DFT results

LAK on r2SCAN geometries gives an O atom (bonded to 1 In and 2 Ga; 2.93 Å from the defect) at an O vacancy (charge 0; the missing O was bonded to 1 In and 2 Ga; nearest metals Ga at 1.5 Å, Ga at 1.7 Å, In at 2.7 Å, Ga at 3.3 Å and Zn at 3.6 Å) in a-In–Ga–Zn–O with cation ratio In:Ga:Zn = 3:2:1 (remark: such values missed their lab check; a learned potential made the glass) a quadrupole coupling C_Q of ¹⁷O of 5.60 MHz.